Computed values

Co₄Ga₃Mn (Pmmm) was studied in PBEsol, where its density of states within about 0.2 eV of the Fermi level equals 0.553 states/eV per atom, its spin polarisation near the Fermi level equals 43.55 % and its largest spin moment on one atom equals 2.822 μB. Within LDA, NbRe₂S₄Se₂ (P3m1) is found to have a density of states within about 0.2 eV of the Fermi level of 0.750 states/eV per atom. Sr2Pt3LiSb4 (P-4m2) was studied in r2SCAN, where its density of states within about 0.2 eV of the Fermi level equals 0.350 states/eV per atom. Within HISS, Fe₄MnPt₃ (Pmmm) is found to have a density of states within about 0.2 eV of the Fermi level of 0.332 states/eV per atom, a spin polarisation near the Fermi level of -49.79 % and a largest spin moment on one atom of 4.254 μB. Within PBEsol, Co₂FeMnNi (Fmm2) (+1.2% biaxial strain in the (001) plane) is found to have a density of states within about 0.2 eV of the Fermi level of 1.504 states/eV per atom, a spin polarisation near the Fermi level of -13.94 %, a largest spin moment on one atom of 2.230 μB, an energy relative to the unstrained cell of 3.793 meV/atom and a mean in-plane stress, positive in tension of 4.565 GPa. BaCoZnAl (R3m) (+1.5% biaxial strain in the (11-20) plane) was studied in LDA, where its density of states within about 0.2 eV of the Fermi level equals 0.782 states/eV per atom and its mean Fermi velocity equals 3.206 10⁵ m/s. Within LDA, S₄Se₂TiV₂ (P3m1) is found to have a density of states within about 0.2 eV of the Fermi level of 0.601 states/eV per atom, a spin polarisation near the Fermi level of -34.11 % and a largest spin moment on one atom of 0.717 μB. Within rMS-RPBEl, AgPtSr₂ (R3m) is found to have a density of states within about 0.2 eV of the Fermi level of 0.639 states/eV per atom.